DFT results

When Hf(MeCp)(CH3) adsorbed on Si-terminated HfSi(210) (axes b < c < a) is calculated with r2SCAN+rVV10//rev-vdW-DF2 (remark: the same calculation in rev-vdW-DF2 missed its lab check), the formation energy relative to Hf(s), CH4(g) and H2(g) is 4.94 eV.
We ran r2SCAN on a Si vacancy near the interface of a HfO2/SiO2 stack on Si(001) (1.7 Å from interface 1 into the Si, upper (001) Si face in contact with SiO2, 4×Si bonds at the site, EF at Si valence-band top, chemical potential from Si) (remark: one site in one model; includes a wider rearrangement of the stack; not converged with the cell's size; not checked against measurements) and found that its formation energy of the defect with charge q = -2 is 4.71 eV.
When a near-interface Si vacancy in HfO2/Si(001) (4.6 Å into the Si from interface 2, the lower (001) face of Si against HfO2, at a site bonded to 4 Si, Fermi level at the VBM of Si, against Si) is calculated with HSE06 (remark: one site in one model; the defect moves or rebonds away from this site; not converged with the cell's size; not checked against measurements), the formation energy of the defect with charge q = -2 is 5.33 eV.
We ran RPBE//rev-vdW-DF2 on Al(C2H5)3Cl* on Al/Ru-terminated RuAl(110) (remark: the same calculation in rev-vdW-DF2 missed its lab check; a bond is so stretched that an adsorbate may be little more than its pieces; some starts fell apart, so it may be short-lived) and found that its E_form using solid Al and CH4, HCl and H2 gases as references is 4.05 eV.
We ran HSE06 on C substituting for Hf near the a-HfO2/a-SiO2 interface (0.1 Å into the amorphous SiO2 from interface 2, at a site bonded to 7 O, Fermi level at the VBM of amorphous HfO2, against graphite and hcp Hf) (remark: one site in one model; includes a wider rearrangement of the stack; not converged with the cell's size; its depth differs with its charge; a hybrid's energy for a metal is a doubtful reference; not checked against measurements) and found that its formation energy of the defect with charge q = +2 is 5.54 eV.
We ran optB88-vdW//rev-vdW-DF2 on SiHI2 adsorbed on Ru/Si-terminated CsCl-type RuSi(110) precovered with 14.4 Si per nm² (0.97 nm² cell) (remark: the same calculation in rev-vdW-DF2 missed its lab check on clean surfaces) and found that its formation energy referenced to gas-phase HI, SiH4 and H2 is -2.44 eV and its adsorption energy difference from the bare surface (positive if weaker) is 1.00 eV.
We ran RPBE//rev-vdW-DF2 on HCO adsorbed on Ru(10-15) precovered with 2,3-dimethylbutadiene at 1.2 molecules per nm² (1.69 nm² cell, dmbd: 2,3-dimethylbutadiene) (remark: the same calculation in rev-vdW-DF2 missed its lab check on clean surfaces) and found that its formation energy referenced to gas-phase CH4, H2O and H2 is 1.51 eV.
We ran RPBE//rev-vdW-DF2 on Al(N(CH3)2)(EtCp) adsorbed on Al-terminated Ni2Al3(10-11) (remark: the same calculation in rev-vdW-DF2 missed its lab check) and found that its E_form using solid Al and CH4, NH3 and H2 gases as references is 9.42 eV.
We ran HISS on interstitial O near SiO2 on Si-strained Si0.5Ge0.5(001) (0.8 Å into the Si0.5Ge0.5 from interface 2, bonded to 2 Si at charge 0, bonded to 2 Si at charge -2, Fermi level at the VBM of Si0.5Ge0.5, against O2 molecules) (remark: one site in one model; the defect moves or rebonds away from this site; not converged with the cell's size; not checked against measurements) and found that its formation energy of the defect with charge q = 0 is -4.38 eV.
When atomic H adsorbed on Si-terminated CoSi2(111) precovered with 6.1 Si per nm² (slab cell with a surface area of 1.49 nm²) is calculated with rev-vdW-DF2 (remark: this method missed its lab check on clean surfaces; the surface itself rearranges), the H2(g)-referenced formation energy is -0.56 eV.
When an In vacancy near the interface of Al2O3 on In-terminated InP(001) (6.5 Å into the InP from interface 1, the upper cation-terminated (001) face of InP against Al2O3, at a site bonded to 4 P, Fermi level at the VBM of InP, against tetragonal In) is calculated with HISS (remark: one site in one model; the defect moves or rebonds away from this site; not converged with the cell's size; a hybrid's energy for a metal is a doubtful reference; not checked against measurements), the formation energy of the defect with charge q = +1 is 2.78 eV.
When SiH3SiH2SiH2 adsorbed on Co/Si-terminated CoSi(100) precovered with 1.9 (EtCp) per nm² (slab cell with a surface area of 1.56 nm²) is calculated with RPBE//rev-vdW-DF2 (remark: the same calculation in rev-vdW-DF2 missed its lab check on clean surfaces), the ΔEf [SiH4(g)/H2(g) reference] is -1.48 eV.
We ran r2SCAN on an interstitial H atom near the interface of a HfO2 layer on Ge(001) (1.2 Å into the Ge from interface 2, the lower (001) face of Ge against HfO2, bonded to 1 O at charge +1, bonded to 1 O at charge -1, Fermi level at the VBM of Ge, against H2 molecules) (remark: one site in one model; includes a wider rearrangement of the stack; not checked against measurements) and found that its formation energy of the defect with charge q = 0 is 0.64 eV.
We ran r2SCAN on an interstitial H atom near the interface of an Al2O3 layer on Ge(001) (0.9 Å into the amorphous Al2O3 from interface 1, the upper (001) face of Ge against Al2O3, bonded to 1 O at charge +1, bonded to 1 O at charge -1, Fermi level at the VBM of Ge, against H2 molecules) (remark: one site in one model; includes a wider rearrangement of the stack; the H stays a proton, with its electrons on the stack's own atoms; not checked against measurements) and found that its formation energy of the defect with charge q = 0 is -0.07 eV and its formation energy of the defect with charge q = -1 is -0.09 eV.
When RhCl2/Rh(100) is calculated with RPBE//rev-vdW-DF2 (remark: the same calculation in rev-vdW-DF2 missed its lab check), the formation energy relative to Rh(s), HCl(g) and H2(g) is -0.91 eV.
We ran rev-vdW-DF2 on CH3O adspecies on the Al termination of NiAl(100) (remark: this method missed its lab check) and found that its formation energy referenced to gas-phase CH4, H2O and H2 is -0.83 eV.
When O interstitial in amorphous In-Ga-Zn-O (In:Ga:Zn = 2:1:3) (at a site where it rests at charge 0 as a peroxide ion, with O bonded to Zn at 1.98 Å, Zn at 2.06 Å, Zn at 2.07 Å, and O bonded to Zn at 1.92 Å, In at 2.20 Å, Fermi level at the conduction band minimum, against ½O2) is calculated with HSE06 (remark: a learned potential made the glass; not checked against measurements, and a related check on crystals missed; a single hole may be bound too weakly; one site in one model), the formation energy at charge -1 is 0.22 eV.
We ran r2SCAN+rVV10//rev-vdW-DF2 on SiH3* on Ir(111) bearing 2.5 pre-adsorbed N,N′-dimethylacetamidinate (Me-amd) ligands per nm² (1.61 nm² cell, Me-amd: N,N'-dimethylacetamidinate) (remark: the same calculation in rev-vdW-DF2 missed its lab check on clean surfaces; a bond is so stretched that an adsorbate may be little more than its pieces) and found that its ΔEf [SiH4(g)/H2(g) reference] is -2.29 eV.
When the C interstitial near the SiO2/4H-SiC(1-100) interface (1.0 Å into the amorphous SiO2 from interface 2, bonded to 1 C + 1 O at charge +2, bonded to 1 C + 1 O + 1 Si at charge -2, Fermi level at the VBM of 4H-SiC, against graphite) is calculated with r2SCAN (remark: one site in one model; includes a wider rearrangement of the stack; the defect moves or rebonds away from this site; not converged with the cell's size; not checked against measurements), the formation energy of the defect with charge q = 0 is 1.09 eV.
When SiH2N(CH3)2* on Si-terminated C54-TiSi2(111) precovered with 8.8 Si*/nm² (slab cell with a surface area of 1.36 nm²) is calculated with rev-vdW-DF2 (remark: this method missed its lab check on clean surfaces), the ΔE_form (ref. CH4(g), NH3(g), SiH4(g), H2(g)) is 0.71 eV and the adsorption energy difference from the bare surface (positive if weaker) is 0.36 eV.
We ran HSE06 (relaxed in HSE06) on self-trapped holes (a peroxide at charge +2) in amorphous InGaZnO4 (cooled at 3 K/ps) (on atoms within a few Å of an O site at the top of the valence band, originally bonded to Ga at 1.86 Å, Zn at 2.01 Å, Ga at 2.08 Å, Zn at 2.16 Å, Fermi level at the conduction band minimum, against the perfect film) (remark: a learned potential made the glass; not checked against measurements, and a related check on crystals missed; one site in one model) and found that its formation energy at charge +2 is 3.11 eV.
We ran r2SCAN on nitrogen vacancy (V_N) in the vicinity of the Al2O3/Al0.25Ga0.75N(0001) interface (1.5 Å into the Al0.25Ga0.75N from interface 1, the Ga face, (0001), of Al0.25Ga0.75N against Al2O3, at a site bonded to 1 Al + 3 Ga, Fermi level at the VBM of Al0.25Ga0.75N, against N2 molecules) (remark: one site in one model; the defect moves or rebonds away from this site; a lower state of another sort isn't counted; not converged with the cell's size; not checked against measurements) and found that its formation energy of the defect with charge q = +3 is -0.99 eV.
We ran rev-vdW-DF2 on AlH(hfac) adsorbed on Al/Cu-terminated θ-CuAl2(101) (hfac: hexafluoroacetylacetonate) (remark: this method missed its lab check) and found that its E_form (ref. Al(s), H2O(g), CH4(g), HF(g), H2(g)) is 6.68 eV.
When F on O's site in amorphous In-Ga oxide (In:Ga = 3:1) (at an O site originally bonded to Ga at 1.91 Å, In at 2.20 Å, In at 2.21 Å, In at 2.33 Å, Fermi level at the conduction band minimum, against ½F2 and ½O2) is calculated with HSE06 (relaxed in HSE06) (remark: a learned potential made the glass; not checked against measurements; one site in one model; includes a lasting rearrangement of the glass), the formation energy at charge +1 is -0.81 eV.